First-principles data

aqueous cleavage of the Si-O bond of SiH(OH)2-OSiH3 (a cluster model of hydrogen silsesquioxane) by water (helped by H3PO4), 3 further explicit waters, etchant at 1 mol/L, associative path
functional: ωB97M-V/SMD//B3LYP-D4
remark: this method missed its lab check
Gibbs energy of the reactant complex relative to the separated reactants (25 °C): 11.8 kJ/mol
Gibbs energy of the first intermediate relative to the separated reactants (adduct, 25 °C): 58.7 kJ/mol
Gibbs energy of the second intermediate relative to the separated reactants (adduct, 25 °C): 83.3 kJ/mol
Gibbs energy of the product complex relative to the separated reactants (25 °C): 36.1 kJ/mol

Si-N bond breaking by H2O (aqueous, Si3N4 cluster model Si(NHSiH$_{3}$)F$_{2}$-NHSiH$_{3}$), 3 further explicit waters, in pure water, associative path
functional: PBE0-D3(BJ)/SMD//B3LYP-D4
remark: this method missed its lab check
Gibbs energy of the reactant complex relative to the separated reactants (25 °C): 15.5 kJ/mol
Gibbs energy of the first transition state relative to the separated reactants (Si-O forms, 25 °C): 37.9 kJ/mol
Gibbs energy of the first intermediate relative to the separated reactants (adduct, 25 °C): 22.0 kJ/mol
Gibbs energy of the second intermediate relative to the separated reactants (adduct, 25 °C): 30.9 kJ/mol
Gibbs energy of the third intermediate relative to the separated reactants (adduct, 25 °C): 1.0 kJ/mol
Gibbs energy of the fourth transition state relative to the separated reactants (Si-N breaks, 25 °C): 11.2 kJ/mol

aqueous cleavage of the Si-O bond of SiF2-O in the ring SiF2O(SiH2O)3 (a cluster model of SiO2) by water, 3 further explicit waters, in pure water, associative path
functional: r2SCAN-D4/SMD//B3LYP-D4
remark: this method missed its lab check
Gibbs energy of the reactant complex relative to the separated reactants (25 °C): 15.4 kJ/mol
Gibbs energy of the first transition state relative to the separated reactants (Si-O forms, 25 °C): 31.4 kJ/mol
Gibbs energy of the first intermediate relative to the separated reactants (adduct, 25 °C): 14.3 kJ/mol
Gibbs energy of the second transition state relative to the separated reactants (H transfer, 25 °C): 8.5 kJ/mol
Gibbs energy of the second intermediate relative to the separated reactants (adduct, 25 °C): 9.9 kJ/mol
Gibbs energy of the third transition state relative to the separated reactants (Si-O breaks and H transfer, 25 °C): 38.4 kJ/mol

wet chemical oxidation of the Si-Ge bond in SiGe (cluster model Si(GeH$_{3}$)(OH)$_{2}$-GeH$_{3}$) by aqueous Cl$_{2}$, 3 further explicit waters, etchant at 1 mol/L, one-step oxidation
functional: PBE0-D3(BJ)/SMD//B3LYP-D4
remark: this method missed its lab check
Gibbs energy of the reactant complex relative to the separated reactants (25 °C): 14.0 kJ/mol
Gibbs energy of the transition state relative to the separated reactants (Si-Cl forms, Ge-Cl forms, Si-Ge breaks and Cl-Cl breaks, 25 °C): 54.2 kJ/mol
Gibbs energy of the product complex relative to the separated reactants (25 °C): -351.4 kJ/mol

HF$_{2}$⁻-induced silicon–oxygen bond cleavage in Si(OH)$_{3}$–OB(OH)$_{3}$⁻ (a molecular model of borosilicate glass) in aqueous medium, 3 further explicit waters, etchant at 1 mol/L, associative path
functional: PBE0-D3(BJ)/SMD//B3LYP-D4
remark: this method missed its lab check; continuum solvation is poor at so high a charge
Gibbs energy of the reactant complex relative to the separated reactants (25 °C): 3.7 kJ/mol
Gibbs energy of the first transition state relative to the separated reactants (Si-F forms, 25 °C): 60.3 kJ/mol
Gibbs energy of the intermediate relative to the separated reactants (adduct, 25 °C): 50.9 kJ/mol
Gibbs energy of the second transition state relative to the separated reactants (Si-O breaks and 2 H transfers, 25 °C): 58.4 kJ/mol
Gibbs energy of the product complex relative to the separated reactants (25 °C): 3.3 kJ/mol

Si–Ge bond cleavage in Si(GeH$_{3}$)$_{2}$(OH)-GeH$_{3}$ (a cluster model of SiGe) by HF in aqueous solution, 3 further explicit waters, etchant at 1 mol/L, associative path
functional: ωB97M-V/C-PCM//B3LYP-D4
remark: this method missed its lab check
Gibbs energy of the reactant complex relative to the separated reactants (25 °C): 26.5 kJ/mol
Gibbs energy of the first intermediate relative to the separated reactants (adduct, 25 °C): 69.3 kJ/mol
Gibbs energy of the second transition state relative to the separated reactants (Si-Ge breaks, 25 °C): 85.5 kJ/mol
Gibbs energy of the second intermediate relative to the separated reactants (with the bond broken and a new group on the center, 25 °C): 80.1 kJ/mol
Gibbs energy of the product complex relative to the separated reactants (25 °C): -64.0 kJ/mol

reaction Si(SiH$_{3}$)F$_{2}$-SiH$_{3}$ + HF (Si-Si cleavage, aqueous, Si cluster model), 3 further explicit waters, etchant at 1 mol/L, associative path
functional: LC-ωPBE-D3(BJ)/SMD//B3LYP-D4
remark: this method missed its lab check
Gibbs energy of the reactant complex relative to the separated reactants (25 °C): 23.8 kJ/mol
Gibbs energy of the first transition state relative to the separated reactants (Si-F forms and H transfer, 25 °C): 24.7 kJ/mol
Gibbs energy of the intermediate relative to the separated reactants (adduct, 25 °C): 19.0 kJ/mol
Gibbs energy of the second transition state relative to the separated reactants (Si-Si breaks and 2 H transfers, 25 °C): 87.9 kJ/mol
Gibbs energy of the product complex relative to the separated reactants (25 °C): -86.5 kJ/mol

aqueous Si–Si hydrolysis of the silicon model cluster SiH$_{2}$(OH)–Si(OH)$_{3}$, 3 further explicit waters, in pure water, associative path
functional: LC-ωPBE-D3(BJ)/SMD//B3LYP-D4
remark: this method missed its lab check
Gibbs energy of the reactant complex relative to the separated reactants (25 °C): 5.8 kJ/mol
Gibbs energy of the first transition state relative to the separated reactants (Si-O forms and H transfer, 25 °C): 94.4 kJ/mol
Gibbs energy of the first intermediate relative to the separated reactants (adduct, 25 °C): 92.6 kJ/mol
Gibbs energy of the second transition state relative to the separated reactants (Si-Si breaks, 25 °C): 126.4 kJ/mol
Gibbs energy of the second intermediate relative to the separated reactants (with the bond broken and a new group on the center, 25 °C): 100.0 kJ/mol
Gibbs energy of the third transition state relative to the separated reactants (3 H transfers, 25 °C): 98.8 kJ/mol